DFT results

Calculations on NiLiRb5Si2O8 (space group C2/c, #15) with r2SCAN+U yield a bulk modulus of 38 GPa. Calculations on Ni4Zr3As4 (space group Pm, #6) with r2SCAN yield a mean Bader charge (Zr) of 1.60 e, a mean Bader charge (Ni) of -0.20 e and a mean Bader charge (As) of -1.00 e. With r2SCAN+rVV10, we obtain for C28H28Cu2I2N6S2 (space group P-1, #2) a mean Bader charge (N) of -1.32 e, a mean Bader charge (H) of 0.07 e, a mean Bader charge (Cu) of 0.61 e, a mean Bader charge (C) of 0.20 e, a mean Bader charge (S) of 0.17 e and a mean Bader charge (I) of -0.53 e. With r2SCAN+rVV10, we obtain for PuSb (space group Fm-3m, #225) an electrons per atom (filled shells, Pu 6d) of 2.2, an electrons per atom (filled shells, Pu 5f) of 5.3, a band centre from the Fermi level (filled shells, Pu 5f) of -1.22 eV, an electrons per atom (filled shells, Sb 5s) of 1.4, a band centre from the Fermi level (filled shells, Sb 5s) of -8.87 eV and an electrons per atom (filled shells, Sb 5p) of 3.5. With r2SCAN, we obtain for bcc Fe a unscreened plasma energy of free electrons of 6.99 eV, a lowest plasmon of 6.95 eV, a plasmonic quality −ε1/ε2 at 633 nm of 0.00, a sunlight absorbed by an opaque piece of 40 %, a daylight through a 10 nm film of 26 % and a mean interband ε2 from 800 to 2500 nm of 9.8. Experiment gives Fe (Im-3m) a plasma energy of 4.1 eV. With r2SCAN, we obtain for Li2SeO4·H2O (space group P21, #4) an electron density of states mass of 0.71 m_e, an effective density of conduction states at 300 K of 1.5e+19 per cm³, a distance to the next conduction band of 0.97 eV, a hole mass of 23 m_e, a hole density of states mass of 22 m_e and an effective density of valence states at 300 K of 2.7e+21 per cm³. Calculations on CaMg14VO16 (space group P4/mmm) with r2SCAN+U yield a mean Bader basin volume (Ca) of 9.7 Å³, a mean Bader basin volume (Mg) of 4.6 Å³, a mean Bader basin volume (V) of 9.5 Å³ and a mean Bader basin volume (O) of 14.2 Å³. Calculations on IrSc3Ge2 (space group Pnma, #62) with r2SCAN yield a mean Bader charge (Sc) of 1.54 e, a mean Bader charge (Ir) of -1.84 e and a mean Bader charge (Ge) of -1.39 e.